Q: What does DFT (PBEsol) give for FePd<sub>2</sub>Ni in I4/mmm, No. 139?
A: The calculated energy gap is 0.0 eV.

Task: estimate the r2SCAN0 result for BaNaBiS3 in P21/m (on the lattice of BaAgBiS3).
Answer: calculated energy gap 3.1 eV

Task: estimate the mBJ result for inverse perovskite Sr<sub>3</sub>GeO in Pnma, No. 62.
Answer: calculated minimum vertical band gap 0.764 eV

Task: estimate the r2SCAN meta-GGA result for ordered Zr<sub>0.5</sub>Ti<sub>0.5</sub>B in P2<sub>1</sub>/c, No. 14 (on the lattice of TiVB2).
Answer: mean NN distance 1.995 Å and Zr-site bond length averaged over the 7 nearest neighbours 2.345 Å

Task: estimate the DFT (PBEsol) result for HfNb<sub>3</sub>C<sub>3</sub>Si in R3m, No. 160.
Answer: volume 13 Å^3/atom

Q: What does rev-vdW-DF2 give for HfSnSe4 in P-3m1 (-1% biaxial strain in the (0001) plane)?
A: The calculated energy gap is 0.2 eV.

Task: estimate the AM05 result for W<sub>2</sub>CrMn in Fm-3m, No. 225.
Answer: C<sub>44</sub> 124.0 GPa, ν (Hill average) 0.317, aggregate compressional wave velocity V<sub>P</sub> 5.703 km s⁻¹, polycrystalline shear wave velocity 2.952 km s⁻¹ and θ<sub>D</sub> from the mean sound velocity 416.5 K

Q: What does r2SCAN+rVV10 give for ordered Zr<sub>0.5</sub>Ti<sub>0.5</sub>Se<sub>2</sub> in P2/m, No. 10 (-3% biaxial strain in the (001) plane, other dimensions held)?
A: The electronic DOS in a window of about ±0.2 eV centered on the Fermi energy is 0.139 states/eV per atom.

Task: estimate the PET-OMAD-S (machine-learned potential) result for Ge<sub>3</sub>Si<sub>2</sub>C in Cm, No. 8 (at 12 GPa).
Answer: volume 16 Å^3/atom

Task: estimate the LAK result for TiTaRe<sub>2</sub>Mo<sub>2</sub> in Imm2, No. 44 (at 10 GPa).
Answer: calculated energy gap 0.0 eV

Q: What does HSE06 hybrid DFT give for Mn8Te3Se5 in Cm (on the lattice of Zn8Te3Se5)?
A: The net spin moment is 2.5 μ_B/atom.

Task: estimate the r2SCAN+rVV10 result for HfTiMo<sub>2</sub>Si<sub>4</sub> in Pmm2, No. 25 (at 6 GPa).
Answer: calculated energy gap 0.0 eV

Task: estimate the HSE06 hybrid DFT result for Ba<sub>5</sub>BiPO<sub>2</sub> in Cm, No. 8.
Answer: E<sub>f</sub> -1.7 eV per atom

Task: estimate the MEAM (force field) result for Fe7Al2 in P-3m1 (at 5 GPa).
Answer: volume 12 Å^3/atom

Q: What does DFT (PBEsol) give for Cu<sub>6</sub>S<sub>3</sub>Se<sub>2</sub>Te in R3m, No. 160?
A: The E<sub>f</sub> is -0.1 eV per atom.

Task: estimate the mBEEF result for C16H12O2 in P21/c (remark: doubtful).
Answer: electron band mass 4.74 m_e

Q: What does r2SCAN meta-GGA give for Sr<sub>2</sub>SbI in R-3m, No. 166?
A: The calculated minimum vertical band gap is 1.766 eV.

Q: What does WC give for Mg<sub>2</sub>Ti<sub>2</sub>Ir<sub>2</sub>InAl in P-4m2, No. 115 (-0.5% biaxial strain in the (001) plane)?
A: The harmonic average of the effective mass of holes over crystal directions is 0.688 m_e.

Task: estimate the DFT (PBEsol) result for LiLuNiPb in F-43m, No. 216.
Answer: electron band mass 0.66 m_e

Q: What does PBEsol+DMFT give for RhCs$_{2}$Cl$_{4}$IBr in #107?
A: The calculated energy gap is 0.0 eV.

Q: What does HSE06 hybrid DFT give for InNbO4 in C2/c (on the lattice of BiNbO4)?
A: The calculated energy gap is 3.8 eV.

Q: What does revTPSS give for W<sub>2</sub>CoCuAl<sub>4</sub> in R-3m, No. 166?
A: The electronic DOS in a window of about ±0.2 eV centered on the Fermi energy is 0.677 states/eV per atom.

Task: estimate the PET-OMat-S (machine-learned potential) result for CuNi<sub>2</sub>VS<sub>4</sub> in P-42m, No. 111.
Answer: softest optical mode frequency at q = 0 (negative if unstable) 97.77 cm⁻¹

Task: estimate the PET-OMat-S (machine-learned potential) result for Fe<sub>7</sub>Co in Pmmm, No. 47.
Answer: softest optical mode frequency at q = 0 (negative if unstable) 113.1 cm⁻¹